| compound | case | method | shortest bond from adsorbate N to surface Ru [Å] | N-H bond length within the adsorbate [Å] | N-N bond length within the adsorbate [Å] |
|---|---|---|---|---|---|
| N2H4 adsorbed on Ru(0001) precovered with 1.9 (EtCp) per nm² | 1.59 nm² cell | rev-vdW-DF2 | 2.20 | 1.03 | 1.47 |